Relaxed structures from a DFT study of a Si vacancy near the interface of nitrided SiO2 on the polar faces of 4H-SiC

They can include metastable forms and reference structures, such as a clean host or a free molecule. Learned potentials proposed many of the starting structures, and made any amorphous part.

A periodic cell (C83H3N13O62Si121), relaxed in r2SCAN:
282
Lattice="11.0972 0 0 -0.4268 11.089 0 -0.4669 -0.38 26.8402" pbc="T T T"
Si 7.062 9.909 0.268
C 7.997 0.715 0.457
C 2.021 2.054 0.727
C 3.262 7.28 0.717
C 10.114 2.906 0.84
C 6.329 6.502 0.775
C 0.174 7.962 0.769
N 4.999 1.348 0.933
C 1.19 5.056 0.901
N 8.353 8.806 0.918
N 5.392 9.55 0.877
N 10.539 10.961 0.91
N 7.079 3.565 1.004
N 4.18 4.271 0.988
N 2.433 10.236 0.954
N 9.216 5.814 1.062
Si 9.7 1.075 1.347
Si 6.694 1.834 1.349
Si 5.011 7.838 1.298
Si 1.571 0.317 1.367
Si 3.756 2.57 1.371
Si 0.75 3.319 1.447
Si 5.834 4.749 1.45
Si 2.926 5.503 1.444
Si 8.024 7.091 1.438
Si 1.968 8.544 1.355
Si 9.995 9.331 1.391
Si 4.132 10.737 1.373
Si 8.757 4.105 1.463
Si -0.191 6.252 1.507
C 6.742 1.7 3.243
C 4.95 7.749 3.207
C 1.939 8.487 3.247
C 1.593 0.376 3.259
C 9.694 0.917 3.323
C 3.721 2.566 3.267
C 0.731 3.325 3.312
C 8.819 4.036 3.326
C 5.855 4.783 3.316
C 2.863 5.549 3.312
C 7.929 7.132 3.305
C 9.996 9.424 3.345
C 4.128 10.683 3.257
C -0.17 6.323 3.354
Si 3.302 0.848 3.901
Si 0.317 1.578 3.908
Si 8.414 2.248 3.915
Si 5.447 3.012 3.904
Si 2.453 3.81 3.924
Si 10.526 4.56 3.942
Si 7.541 5.327 3.938
Si 4.574 6.031 3.917
Si 1.562 6.777 3.927
Si 9.63 7.611 3.949
Si 6.606 8.405 3.904
Si 3.663 8.973 3.871
Si 0.709 9.766 3.904
Si 5.863 11.026 3.904
C 9.28 10.614 4.031
C 8.929 10.505 5.567
C 6.286 0.109 5.793
C 3.306 0.855 5.795
C 0.326 1.608 5.79
C 8.417 2.332 5.8
C 5.447 3.066 5.792
C 2.46 3.822 5.807
C 10.551 4.559 5.817
C 7.561 5.315 5.814
C 4.586 6.048 5.803
C 1.587 6.778 5.814
C 9.683 7.535 5.821
C 6.694 8.268 5.797
C 3.712 8.983 5.781
C 0.75 9.728 5.788
Si 1.597 0.362 6.413
Si 9.715 1.108 6.379
Si 6.716 1.834 6.421
Si 3.74 2.583 6.416
Si 0.749 3.332 6.417
Si 8.835 4.07 6.412
Si 5.857 4.805 6.424
Si 2.882 5.551 6.424
Si -0.13 6.295 6.422
Si 7.977 7.039 6.433
Si 4.997 7.77 6.431
Si 2.016 8.498 6.434
Si 10.138 9.258 6.399
Si 7.17 9.991 6.353
Si 4.151 10.705 6.421
C 1.6 0.357 8.29
C 9.704 1.087 8.263
C 6.717 1.847 8.311
C 3.745 2.592 8.296
C 0.748 3.33 8.298
C 8.835 4.077 8.285
C 5.856 4.808 8.314
C 2.887 5.553 8.303
C -0.127 6.301 8.297
C 7.989 7.034 8.323
C 5.001 7.767 8.319
C 2.015 8.501 8.331
C 10.126 9.261 8.297
C 7.168 9.991 8.271
C 4.153 10.714 8.316
Si -0.103 -0.113 8.937
Si 8.003 0.619 8.93
Si 5.009 1.355 8.944
Si 2.047 2.072 8.896
Si 10.104 2.828 8.866
Si 7.14 3.58 8.939
Si 1.172 5.089 8.9
Si 9.275 5.794 8.94
Si 8.427 8.764 8.939
Si 5.445 9.488 8.933
Si 4.154 4.317 8.954
Si 6.281 6.535 8.951
Si 3.297 7.271 8.967
Si 0.3 8.015 8.953
Si 2.444 10.224 8.963
C 10.098 2.826 10.718
C -0.096 -0.104 10.844
C 8.002 0.626 10.831
C 5.004 1.358 10.84
C 2.056 2.062 10.758
C 7.148 3.589 10.835
C 1.175 5.101 10.761
C 9.282 5.793 10.842
C 6.286 6.537 10.846
C 8.428 8.773 10.836
C 5.433 9.48 10.841
C 4.157 4.321 10.864
C 3.29 7.264 10.873
C 0.289 8.013 10.864
C 2.437 10.222 10.875
Si 0.743 3.328 11.161
Si 9.722 1.136 11.441
Si 6.712 1.865 11.446
Si 8.876 4.056 11.443
Si 8.001 7.042 11.444
Si 1.603 0.388 11.511
Si 3.716 2.593 11.471
Si 5.876 4.815 11.485
Si 2.855 5.534 11.5
Si -0.111 6.271 11.497
Si 4.999 7.747 11.496
Si 1.995 8.489 11.497
Si 10.13 9.275 11.484
Si 7.134 9.993 11.459
Si 4.155 10.719 11.467
C 0.745 3.323 12.886
C 9.738 1.166 13.34
C 6.696 1.879 13.316
C 8.01 7.055 13.31
C 7.123 10.005 13.348
C 3.701 2.606 13.381
C 8.912 4.046 13.364
C 5.917 4.829 13.399
C 2.836 5.499 13.439
C 4.981 7.721 13.419
C 1.978 8.479 13.384
C 10.125 9.308 13.395
C 4.15 10.706 13.361
C 1.605 0.412 13.504
C -0.118 6.248 13.454
Si 0.369 1.834 13.911
Si 8.418 2.355 13.93
Si 2.224 3.731 13.902
Si -0.364 4.378 13.912
Si 7.674 5.328 13.934
Si 3.695 8.978 13.94
Si 6.268 0.156 13.955
Si 3.348 0.884 14.018
Si 5.436 3.126 13.997
Si 9.688 7.58 13.969
Si 6.71 8.261 13.98
Si 8.817 10.55 13.953
Si 4.565 5.962 14.059
Si 1.576 6.726 14.097
Si 0.731 9.74 14.083
C 0.744 3.297 15.208
H 6.721 8.255 15.461
O 3.656 0.969 15.644
O 8.404 2.192 15.57
O 7.963 5.453 15.551
O 3.499 8.936 15.564
O 8.568 10.737 15.589
N 6.315 0.411 15.7
O 4.57 5.691 15.701
N 9.516 7.779 15.682
N 5.393 3.109 15.759
N 0.751 9.427 15.834
N 1.638 6.79 15.879
Si 7.938 0.756 16.199
Si 5.074 1.47 16.304
H 0.729 3.272 16.298
Si 2.147 8.431 16.307
Si 8.992 6.326 16.447
Si 5.026 4.505 16.736
O 10.361 5.45 16.728
Si -0.612 8.782 16.712
Si 0.617 6.26 17.202
O 6.128 5.184 17.727
O 0.04 7.694 17.741
O 7.935 0.878 17.776
O 3.917 3.946 17.823
O 8.22 6.789 17.761
O 2.614 8.398 17.834
O 9.767 9.7 17.837
O 4.924 1.535 17.921
Si 6.868 6.374 18.532
O 1.156 5.667 18.637
Si 3.996 2.606 18.746
O 5.944 7.697 18.693
O 0.271 0.675 18.829
O 2.514 1.997 18.929
Si 10.01 10.488 19.224
Si 7.622 0.399 19.276
O 2.064 10.426 19.326
O 6.024 10.36 19.317
Si 2.472 8.862 19.36
Si 1.727 0.751 19.544
Si 5.533 8.86 19.748
O 9 -0.231 19.798
O 7.42 5.859 19.954
Si 0.671 6.401 20.046
O 3.945 8.806 20.013
O 7.396 1.752 20.125
O 10.127 6.253 20.12
O 1.434 7.854 20.107
O 4.598 2.839 20.218
O -0.368 9.831 20.561
O 8.909 3.917 20.825
Si 8.794 5.547 20.752
O 6.237 8.481 21.145
O 1.46 0.874 21.15
Si 7.905 2.737 21.317
O 1.151 5.687 21.427
Si 5.11 2.638 21.735
Si 0.234 10.7 21.819
O 6.534 3.403 21.892
O 5.41 1.087 22.123
O 8.573 6.122 22.238
O 7.623 10.448 22.164
O 8.656 1.874 22.465
Si 6.628 9.232 22.507
O 10.553 0.105 22.748
O 3.979 3.14 22.761
O 1.276 9.93 22.794
Si 8.996 0.376 22.976
Si 1.278 5.806 23.03
O 5.336 9.842 23.258
O 7.359 8.177 23.442
Si 5.289 0.271 23.517
Si 7.72 6.615 23.498
O 2.355 6.931 23.461
O 1.815 4.386 23.557
O 6.368 5.738 23.669
O -0.093 6.167 23.801
O 3.735 0.239 23.888
Si 3.173 3.679 24.046
Si 2.042 10.378 24.16
O 8.663 0.102 24.548
O 6.163 0.955 24.72
O 4.18 4.702 24.791
O 8.608 6.52 24.825
O 4.577 7.336 24.76
Si 2.976 7.538 24.817
Si 5.285 5.876 24.85
O 2.564 9.076 24.939
O 1.502 0.152 25.118
O 2.645 2.549 25.078
Si 10.106 6.084 25.148
O -0.053 2.191 25.229
O 8.278 2.463 25.326
Si 7.622 0.958 25.464
O 10.001 4.505 25.537
Si 1.421 1.667 25.691
Si 9.741 2.938 25.859
O 2.475 6.719 26.137
O 6.127 5.847 26.224
O -0.381 7.213 26.182
H 0.762 4.695 26.652

A periodic cell (C83H3N13O62Si121, charge -4), relaxed in r2SCAN:
282
Lattice="11.0972 0 0 -0.4268 11.089 0 -0.4669 -0.38 26.8402" pbc="T T T"
C 7.968 0.711 0.562
C 2.017 2.063 0.731
C 3.284 7.294 0.735
C 0.197 7.964 0.683
C 10.121 2.966 0.784
C 6.323 6.536 0.788
N 5.352 9.559 0.808
N 4.991 1.381 0.928
C 1.207 5.061 0.878
N 8.359 8.785 0.878
N 2.422 10.25 0.943
N 10.537 10.987 0.889
N 7.089 3.62 0.972
N 4.188 4.288 0.98
N 9.244 5.84 0.998
Si 5.017 7.881 1.331
Si 7.094 10.001 1.348
Si 1.537 0.314 1.393
Si 9.719 1.129 1.403
Si 6.678 1.901 1.378
Si 3.753 2.586 1.388
Si 2.934 5.518 1.45
Si 8.049 7.11 1.427
Si 1.964 8.556 1.369
Si 10.031 9.302 1.361
Si 4.122 10.743 1.379
Si 0.741 3.338 1.457
Si 8.78 4.151 1.456
Si 5.842 4.784 1.456
Si -0.168 6.274 1.487
C 10.276 9.099 3.117
C 6.997 10.005 3.138
C 9.704 1.276 3.177
C 5.008 7.762 3.235
C 1.561 0.379 3.265
C 6.704 1.865 3.254
C 3.71 2.594 3.278
C 0.764 3.326 3.317
C 8.812 4.116 3.32
C 5.854 4.835 3.319
C 2.887 5.56 3.314
C -0.112 6.25 3.336
C 7.984 7.075 3.291
C 2.043 8.492 3.26
C 4.115 10.75 3.268
Si 6.742 8.377 3.842
Si 0.681 9.719 3.844
Si 6.311 0.11 3.852
Si 3.261 0.862 3.888
Si 0.227 1.571 3.868
Si 8.44 2.321 3.868
Si 5.435 3.085 3.898
Si 2.446 3.829 3.915
Si 10.549 4.543 3.917
Si 7.564 5.36 3.918
Si 4.586 6.075 3.906
Si 1.589 6.791 3.902
Si 9.712 7.585 3.874
Si 3.734 9.008 3.867
C 6.276 0.139 5.787
C 3.285 0.875 5.8
C 0.294 1.607 5.789
C 8.412 2.354 5.791
C 5.431 3.097 5.801
C 2.445 3.837 5.814
C 10.549 4.567 5.816
C 7.558 5.333 5.816
C 4.579 6.068 5.809
C 1.589 6.791 5.811
C 9.695 7.54 5.793
C 6.699 8.291 5.781
C 3.717 9.008 5.793
C 0.726 9.733 5.776
C 8.837 10.476 5.938
Si 1.563 0.366 6.372
Si 9.674 1.06 6.36
Si 6.718 1.85 6.389
Si 3.726 2.598 6.398
Si 0.725 3.321 6.394
Si 8.83 4.075 6.389
Si 5.856 4.829 6.407
Si 2.875 5.567 6.405
Si -0.137 6.313 6.391
Si 7.986 7.072 6.389
Si 5.012 7.798 6.402
Si 2.001 8.525 6.402
Si 10.081 9.294 6.371
Si 7.18 10.017 6.37
Si 4.154 10.736 6.394
C 1.581 0.367 8.288
C 9.693 1.132 8.308
C 6.706 1.866 8.316
C 3.732 2.606 8.302
C 0.736 3.342 8.307
C 8.828 4.097 8.292
C 5.849 4.827 8.322
C 2.878 5.566 8.308
C -0.13 6.311 8.299
C 7.984 7.054 8.32
C 4.993 7.781 8.325
C 2.008 8.512 8.333
C 10.137 9.248 8.34
C 7.104 9.995 8.339
C 4.136 10.731 8.325
Si -0.129 -0.104 8.914
Si 7.993 0.627 8.918
Si 5.001 1.367 8.926
Si 2.029 2.079 8.876
Si 10.091 2.842 8.868
Si 7.134 3.594 8.921
Si 4.145 4.33 8.935
Si 1.162 5.097 8.881
Si 9.267 5.814 8.916
Si 6.278 6.557 8.931
Si 3.29 7.286 8.944
Si 0.292 8.027 8.947
Si 8.415 8.789 8.921
Si 5.422 9.502 8.945
Si 2.425 10.239 8.938
C 10.087 2.852 10.74
C 7.986 0.641 10.849
C 4.992 1.37 10.848
C 2.043 2.074 10.761
C 7.138 3.603 10.843
C 1.167 5.111 10.765
C 9.272 5.81 10.847
C -0.11 -0.09 10.855
C 4.147 4.332 10.869
C 6.276 6.552 10.853
C 3.28 7.275 10.879
C 0.286 8.017 10.885
C 8.414 8.785 10.85
C 5.404 9.487 10.873
C 2.42 10.232 10.881
Si 0.732 3.341 11.154
Si 9.707 1.152 11.429
Si 6.701 1.877 11.437
Si 8.865 4.075 11.434
Si 7.991 7.057 11.433
Si 7.118 10.005 11.447
Si 1.586 0.398 11.49
Si 3.704 2.603 11.456
Si 5.866 4.829 11.471
Si 2.845 5.547 11.483
Si -0.119 6.282 11.482
Si 4.985 7.758 11.491
Si 1.985 8.499 11.489
Si 10.119 9.286 11.466
Si 4.135 10.729 11.462
C 0.738 3.334 12.888
C 6.683 1.89 13.325
C 7.998 7.064 13.318
C 9.725 1.179 13.352
C 3.689 2.617 13.388
C 8.899 4.059 13.376
C 5.903 4.838 13.409
C 2.825 5.51 13.446
C 4.968 7.728 13.436
C 1.969 8.493 13.396
C 10.113 9.319 13.403
C 7.11 10.016 13.358
C 4.133 10.72 13.373
C 1.591 0.424 13.515
C -0.129 6.257 13.463
Si 6.254 0.165 13.947
Si 0.357 1.844 13.907
Si 8.407 2.366 13.931
Si 2.214 3.743 13.899
Si -0.375 4.389 13.905
Si 7.661 5.338 13.93
Si 3.686 8.99 13.941
Si 8.805 10.561 13.949
Si 3.331 0.895 14.016
Si 5.423 3.133 13.989
Si 9.677 7.59 13.958
Si 6.699 8.271 13.977
Si 4.552 5.971 14.059
Si 1.566 6.738 14.086
Si 0.716 9.754 14.074
C 0.734 3.309 15.211
H 6.716 8.262 15.463
O 8.385 2.201 15.583
O 7.944 5.462 15.56
O 3.493 8.948 15.577
O 8.555 10.744 15.599
N 6.299 0.413 15.707
O 3.634 0.978 15.654
O 4.55 5.691 15.716
N 9.511 7.784 15.684
N 5.377 3.11 15.767
N 0.737 9.443 15.842
N 1.627 6.805 15.883
Si 7.921 0.76 16.196
Si 5.058 1.471 16.298
H 0.717 3.286 16.302
Si 2.132 8.447 16.299
Si 8.981 6.335 16.438
Si 5.009 4.5 16.734
O 10.345 5.457 16.742
Si -0.62 8.785 16.708
Si 0.605 6.272 17.191
O 6.117 5.175 17.731
O 0.024 7.698 17.748
O 7.918 0.873 17.781
O 3.915 3.938 17.845
O 8.213 6.795 17.76
O 2.587 8.436 17.835
O 9.756 9.696 17.844
O 4.906 1.522 17.922
Si 6.871 6.356 18.53
O 1.159 5.668 18.619
O 5.945 7.679 18.703
O 0.276 0.661 18.827
Si 3.996 2.594 18.761
O 2.509 1.995 18.968
Si 10.006 10.479 19.229
Si 7.617 0.397 19.284
O 6.025 10.347 19.326
Si 2.46 8.865 19.37
O 2.071 10.435 19.387
Si 1.712 0.751 19.581
O 8.998 -0.232 19.797
Si 5.534 8.845 19.756
O 7.437 5.811 19.933
Si 0.683 6.378 20.043
O 3.942 8.789 20.002
O 7.406 1.751 20.131
O 10.139 6.216 20.13
O 1.424 7.848 20.102
O 4.617 2.807 20.225
O -0.377 9.826 20.565
Si 8.796 5.529 20.775
O 8.914 3.899 20.877
O 6.23 8.453 21.146
O 1.394 0.887 21.172
Si 7.903 2.713 21.357
O 1.212 5.649 21.384
Si 5.112 2.615 21.758
O 6.53 3.398 21.895
Si 0.196 10.691 21.851
O 5.447 1.077 22.147
O 8.543 6.165 22.217
O 7.595 10.417 22.156
O 8.632 1.826 22.49
Si 6.597 9.208 22.522
O 3.957 3.11 22.744
O 10.499 0.056 22.77
O 1.262 9.926 22.788
Si 8.942 0.325 23.04
Si 1.272 5.783 23.007
O 5.29 9.82 23.227
Si 5.283 0.252 23.549
O 1.838 4.378 23.533
Si 7.727 6.607 23.531
O 2.282 6.95 23.454
O 7.313 8.156 23.46
O 6.417 5.676 23.685
O -0.153 6.089 23.665
O 3.711 0.247 23.825
Si 3.172 3.652 24.057
Si 2.039 10.377 24.166
O 4.575 7.296 24.53
O 8.583 -0.019 24.577
O 6.149 0.877 24.762
O 4.213 4.661 24.756
Si 5.287 5.867 24.831
O 8.658 6.564 24.813
Si 2.997 7.53 24.79
O 2.605 9.076 24.893
O 1.498 0.146 25.101
O 2.63 2.52 25.056
Si 10.142 6.034 25.099
O -0.058 2.156 25.195
O 8.283 2.339 25.313
O 9.96 4.448 25.379
Si 7.598 0.855 25.582
Si 1.401 1.653 25.725
Si 9.728 2.907 25.841
O 2.62 6.709 26.122
O -0.198 7.085 26.072
O 6.08 5.937 26.208
H 0.788 4.682 26.627

A periodic cell (C83H3N13O62Si121, charge -3, net moment 1 μB), relaxed in r2SCAN:
282
Lattice="11.0972 0 0 -0.4268 11.089 0 -0.4669 -0.38 26.8402" pbc="T T T"
C 7.975 0.714 0.546
C 2.023 2.065 0.726
C 3.29 7.297 0.728
C 0.205 7.963 0.67
C 10.126 2.968 0.776
C 6.334 6.531 0.782
N 5.383 9.565 0.845
N 4.997 1.382 0.929
C 1.213 5.064 0.874
N 8.365 8.793 0.874
N 2.44 10.253 0.946
N 10.546 10.989 0.884
N 7.093 3.618 0.972
N 4.193 4.289 0.979
N 9.248 5.843 0.999
Si 5.026 7.869 1.323
Si 7.114 10.013 1.261
Si 1.548 0.32 1.385
Si 9.728 1.137 1.383
Si 6.681 1.907 1.371
Si 3.753 2.591 1.382
Si 0.747 3.339 1.449
Si 2.938 5.519 1.446
Si 8.055 7.105 1.421
Si 1.974 8.557 1.364
Si 10.05 9.303 1.352
Si 4.127 10.756 1.381
Si 8.786 4.151 1.451
Si 5.845 4.783 1.453
Si -0.16 6.275 1.483
C 10.256 9.107 3.117
C 6.95 9.998 3.115
C 9.685 1.258 3.165
C 5.013 7.775 3.229
C 1.565 0.375 3.26
C 6.704 1.874 3.253
C 3.71 2.595 3.274
C 0.757 3.322 3.311
C 8.816 4.115 3.314
C 5.857 4.838 3.316
C 2.89 5.563 3.31
C -0.109 6.252 3.332
C 7.989 7.072 3.289
C 2.038 8.494 3.256
C 4.131 10.746 3.268
Si 0.675 9.719 3.846
Si 6.288 0.161 3.889
Si 3.26 0.866 3.893
Si 0.223 1.565 3.865
Si 8.439 2.327 3.87
Si 5.429 3.094 3.902
Si 2.443 3.828 3.915
Si 10.55 4.544 3.918
Si 7.567 5.351 3.923
Si 4.587 6.071 3.912
Si 1.59 6.79 3.905
Si 9.718 7.58 3.877
Si 6.739 8.323 3.876
Si 3.726 9.008 3.876
C 6.272 0.142 5.795
C 3.281 0.874 5.798
C 0.285 1.602 5.783
C 8.408 2.354 5.787
C 5.427 3.098 5.8
C 2.441 3.835 5.809
C 10.546 4.566 5.812
C 7.556 5.331 5.815
C 4.577 6.067 5.808
C 1.587 6.791 5.808
C 9.692 7.537 5.79
C 6.694 8.287 5.788
C 3.713 9.008 5.792
C 0.718 9.733 5.772
C 8.817 10.47 5.913
Si 1.557 0.364 6.375
Si 9.665 1.057 6.362
Si 6.716 1.859 6.402
Si 3.721 2.599 6.404
Si 0.72 3.318 6.395
Si 8.83 4.074 6.394
Si 5.854 4.829 6.414
Si 2.87 5.565 6.409
Si -0.138 6.311 6.395
Si 7.988 7.065 6.402
Si 5.002 7.794 6.414
Si 1.993 8.524 6.407
Si 10.072 9.291 6.374
Si 7.172 10.014 6.394
Si 4.144 10.735 6.406
C 1.576 0.366 8.284
C 9.688 1.126 8.3
C 6.702 1.866 8.316
C 3.728 2.605 8.3
C 0.732 3.339 8.302
C 8.825 4.095 8.29
C 5.846 4.826 8.321
C 2.874 5.564 8.305
C -0.134 6.31 8.296
C 7.98 7.052 8.32
C 4.988 7.78 8.325
C 2.003 8.512 8.331
C 10.129 9.249 8.332
C 7.097 9.993 8.34
C 4.131 10.73 8.325
Si -0.132 -0.105 8.918
Si 7.988 0.627 8.925
Si 4.996 1.368 8.932
Si 2.025 2.078 8.879
Si 10.088 2.838 8.869
Si 7.131 3.594 8.928
Si 4.141 4.329 8.94
Si 1.157 5.095 8.883
Si 9.264 5.812 8.922
Si 6.273 6.554 8.937
Si 3.284 7.284 8.949
Si 0.286 8.027 8.948
Si 8.411 8.787 8.929
Si 2.42 10.239 8.943
Si 5.414 9.5 8.953
C 10.083 2.849 10.736
C 7.982 0.64 10.848
C 4.988 1.369 10.847
C 2.04 2.072 10.759
C 7.134 3.602 10.842
C 1.162 5.109 10.763
C 9.268 5.808 10.846
C 8.41 8.784 10.849
C -0.114 -0.091 10.853
C 4.143 4.332 10.867
C 6.272 6.551 10.852
C 3.276 7.274 10.877
C 0.281 8.017 10.881
C 5.401 9.486 10.872
C 2.417 10.232 10.878
Si 0.728 3.339 11.155
Si 9.704 1.15 11.433
Si 6.697 1.876 11.441
Si 8.862 4.072 11.437
Si 7.988 7.056 11.437
Si 1.582 0.398 11.495
Si 3.7 2.602 11.46
Si 5.862 4.828 11.475
Si 2.841 5.545 11.486
Si -0.123 6.281 11.485
Si 4.981 7.756 11.495
Si 1.981 8.499 11.49
Si 10.115 9.285 11.47
Si 7.114 10.004 11.452
Si 4.131 10.729 11.466
C 0.734 3.333 12.888
C 6.68 1.89 13.325
C 7.995 7.063 13.317
C 9.722 1.177 13.35
C 3.685 2.616 13.386
C 8.897 4.058 13.374
C 5.9 4.838 13.408
C 2.822 5.508 13.444
C 4.965 7.727 13.434
C 1.966 8.492 13.393
C 10.11 9.318 13.401
C 7.106 10.015 13.357
C 4.13 10.719 13.372
C 1.588 0.423 13.512
C -0.132 6.257 13.461
Si 0.354 1.843 13.908
Si 8.404 2.365 13.932
Si 2.211 3.742 13.9
Si -0.378 4.388 13.907
Si 7.659 5.337 13.932
Si 3.682 8.99 13.941
Si 6.251 0.165 13.95
Si 3.328 0.894 14.017
Si 5.419 3.133 13.992
Si 9.675 7.589 13.96
Si 6.696 8.27 13.979
Si 8.802 10.56 13.95
Si 4.549 5.97 14.061
Si 1.563 6.738 14.087
Si 0.713 9.753 14.076
C 0.731 3.307 15.21
H 6.711 8.261 15.464
O 8.383 2.199 15.582
O 7.945 5.46 15.558
O 3.49 8.95 15.573
O 8.552 10.743 15.598
N 6.296 0.413 15.707
O 3.632 0.978 15.653
O 4.548 5.69 15.715
N 9.508 7.783 15.684
N 5.374 3.11 15.766
N 0.735 9.441 15.839
N 1.627 6.805 15.881
Si 7.919 0.759 16.198
Si 5.055 1.471 16.3
H 0.714 3.283 16.301
Si 2.13 8.448 16.3
Si 8.982 6.332 16.439
Si 5.009 4.501 16.736
O 10.348 5.455 16.734
Si -0.622 8.785 16.708
Si 0.606 6.27 17.19
O 6.119 5.175 17.729
O 0.025 7.696 17.745
O 7.916 0.871 17.782
O 3.914 3.94 17.845
O 8.218 6.789 17.763
O 2.586 8.44 17.834
O 9.757 9.697 17.844
O 4.905 1.523 17.923
Si 6.874 6.353 18.532
O 1.162 5.667 18.616
O 5.95 7.677 18.705
O 0.282 0.659 18.828
Si 3.997 2.597 18.763
O 2.511 1.999 18.977
Si 10.01 10.48 19.229
Si 7.62 0.395 19.285
O 6.03 10.344 19.333
Si 2.464 8.865 19.37
O 2.077 10.436 19.392
Si 1.717 0.752 19.583
O 9.003 -0.228 19.799
Si 5.536 8.842 19.757
O 7.44 5.807 19.935
Si 0.687 6.379 20.038
O 3.945 8.785 20.002
O 7.408 1.75 20.135
O 10.145 6.216 20.131
O 1.427 7.848 20.101
O 4.624 2.815 20.225
O -0.375 9.823 20.566
Si 8.802 5.528 20.771
O 8.923 3.898 20.878
O 1.398 0.884 21.177
O 6.227 8.449 21.152
Si 7.911 2.713 21.354
O 1.219 5.65 21.382
Si 5.12 2.619 21.754
Si 0.202 10.685 21.847
O 6.539 3.396 21.901
O 5.446 1.078 22.145
O 8.552 6.163 22.217
O 7.598 10.417 22.155
O 8.642 1.826 22.49
Si 6.6 9.208 22.52
O 3.969 3.115 22.748
O 10.509 0.047 22.776
O 1.266 9.92 22.791
Si 8.952 0.323 23.027
Si 1.285 5.784 23
O 5.3 9.822 23.239
Si 5.284 0.254 23.543
O 1.839 4.379 23.538
Si 7.732 6.611 23.524
O 2.307 6.942 23.452
O 7.319 8.16 23.464
O 6.418 5.684 23.684
O -0.135 6.106 23.67
O 3.715 0.245 23.835
Si 3.179 3.657 24.053
Si 2.041 10.373 24.163
O 8.59 -0.009 24.572
O 4.588 7.308 24.576
O 6.147 0.886 24.762
O 4.212 4.67 24.763
Si 5.294 5.868 24.832
O 8.661 6.564 24.811
Si 3.002 7.53 24.791
O 2.603 9.074 24.904
O 1.504 0.143 25.107
O 2.639 2.525 25.059
Si 10.148 6.044 25.089
O -0.052 2.159 25.192
O 8.284 2.354 25.313
O 9.975 4.459 25.388
Si 7.601 0.869 25.555
Si 1.41 1.655 25.713
Si 9.736 2.915 25.829
O 2.606 6.71 26.124
O -0.201 7.099 26.074
O 6.098 5.919 26.21
H 0.795 4.684 26.624
